{"formula": "ordered Mg₀.₅Zn₀.₅Se", "sg": "P3m1", "xc": "GW (G₀W₀@PBE)", "calculated energy gap [eV]": 2.88}
{"formula": "SnPbCdSe₃", "sg": "P3m1", "xc": "HSE03", "calculated energy gap [eV]": 0.42}